When a neutral selenium vacancy defect (4-fold site) in a sheet of strontium hafnium selenide SrHfSe6 (32 atoms/cell) is calculated with DFT (PBE), the height between the outermost atoms is 8.957 Å, the mean outward shift of the defect site's first shell of neighbours is 0.068 Å and the largest shift of a host atom is 0.147 Å.
We ran r²SCAN+rVV10 on a (010)-oriented surface of FeB4 (iron tetraboride) (Pnnm) (t_film = 7.9 Å) and found that its density of states within about 0.2 eV of the Fermi level is 0.298 states/eV per atom, its spin polarisation near the Fermi level is -31.43 % and its largest spin moment on one atom is 1.134 μB.
When a neutral phosphorus vacancy defect (next to 1 Al and 3 Ga) in Al3 As4 Ga3 P2 (P3m1) (36 atoms/cell) is calculated with DFT (PBEsol) (remark: doubtful: the moment doesn't fit the electron count, so bands are partly filled on this k-mesh), the calculated gap between filled and empty levels is 0.000 eV.
We ran DFT (PBEsol) on hafnium incorporated on the tungsten sublattice in hexagonal tungsten monocarbide (1 of 18 replaced) and found that its density of states within about 0.4 eV of the Fermi level is 0.239 states/eV per atom.